First-principles data

r2SCAN+rVV10 gives MnRbSb (P4/nmm, no. 129) a highest phonon frequency of 197 cm-1, a highest longitudinal phonon frequency at gamma of 197 cm-1, a mean phonon frequency of 109 cm-1, a Debye temperature of the mean phonon frequency of 210 K, a widest phonon gap of 10 cm-1 and a zero point energy of 20.3 meV/atom.
DFT-r2SCAN predicts that Be₂Ge₂As₃P (C2, no. 5) has a highest phonon frequency of 579 cm-1, a highest longitudinal phonon frequency at gamma of 579 cm-1, a mean phonon frequency of 282 cm-1, a Debye temperature of the mean phonon frequency of 541 K, a widest phonon gap of 120 cm-1 and a zero point energy of 52.4 meV/atom.
r2SCAN+rVV10 predicts that MgMnIn4Se8 (R3m) (remark: may be too low, without LO-TO splitting) has a highest phonon frequency of 298 cm-1.
DFT-r2SCAN gives CaAsP (Pm, no. 6) (remark: may be too low, without LO-TO splitting) a highest phonon frequency of 368 cm-1.